DFT results

barium nickel vanadate (space group No. 148), S-on-O substitution (site 2 of 2), 1 in every 32 substituted by PBEsol → net spin magnetization integrated over the cell 0.000 Bohr magnetons, largest single-site spin moment (m_max) 1.370 Bohr magnetons
Pd5 Si1 Y1 (space group No. 123), neutral Si on the Pd site (11-fold site), 28-atom supercell, referenced to the pure elements by r²SCAN-L (remark: doubtful: it includes the strain energy of another functional's geometry) → formation energy 1.94 eV
Co1 Ga1 Pt1 Ti1, film with its surfaces parallel to the (100) planes, around 10 angstroms thick, outermost gallium swapped out for aluminum by PBEsol → avg. NN distance r_NN 2.528 Å, vertical distance between the top and bottom atoms 8.192 Å, nearest-neighbor distance between a substituted site and the rest of the film 2.598 Å
Ag2 Mg3 Rh1 (space group No. 123), Mn-on-Mg substitution (13-fold site), 1 in every 12 substituted by r2SCAN → density of states within about 0.4 eV of the Fermi energy 0.299 states/eV per atom, spin polarization P close to the Fermi level 1.53 %, net spin magnetization integrated over the cell 4.222 Bohr magnetons, largest single-site spin moment (m_max) 4.142 Bohr magnetons
rock-salt gallium telluride, Ge-on-Ga substitution, 1 in every 27 substituted by r2SCAN (remark: doubtful) → density of states within about 0.4 eV of the Fermi energy 0.457 states/eV per atom
Sc2 Y1 Zn1 (space group No. 99), neutral H interstitial, 32 atoms per supercell by BEEF-vdW → density of states within about 0.4 eV of the Fermi energy 1.336 states/eV per atom
Al2 Mo5 (space group No. 166) by EAM (force field) → incompressibility 169 GPa
Al3 As1 Ga3 N5 (space group No. 156), neutral missing Ga atom (site 2 of 3), 48-atom supercell, referenced to the pure elements by SevenNet-0 (machine-learned potential) → formation energy 2.14 eV
YSc2Al (space group P4mm), (110) surface, 11.7 Å film by WC → density of states within about 0.2 eV of the Fermi energy 1.431 states/eV per atom
Co2 Ni3 Pt1 (space group No. 166), (0001) facet, 12.4 Å thick film by PBEsol → computed bandgap 0.00 eV
Ga4 Ir3 Ru1 Y2 (space group No. 115), neutral missing Ga atom (site 2 of 3), 30-atom supercell, referenced to the pure elements by PET-OMAD-S (machine-learned potential) → formation energy 1.00 eV
ZnAl3 (space group C2/m), (010) surface, 8.4 Å film by HSE06 → vacuum work function 3.81 eV